Computed values

fergusonite LaNbO4 (C2/c, no. 15)
functional: DFT (r2SCAN)
heat of formation: -3.43 eV/atom

trigonal KPtO6I (P312, no. 149)
functional: DFT (r2SCAN)
heat of formation: -0.81 eV/atom

tetragonal CrPO5 (P4/n, no. 85), freestanding sheet, 1 layer
functional: hybrid DFT (HSE06)
remark: doubtful: it includes the strain energy of another functional's geometry
heat of formation: -1.96 eV/atom

In2AlPAs2 (Pm)
functional: DFT (PBEsol)
heat of formation: -0.28 eV/atom